Calculated properties

When layered perovskite SRO214 (external pressure of 15 GPa) is calculated with MS2, the theoretical energy band gap is 0.0 eV.

We ran PBEsol+DMFT on trigonal TlNiAlF6 in No. 149 ((0001) biaxial strain, ε = +2.4%) and found that its theoretical energy band gap is 5.6 eV.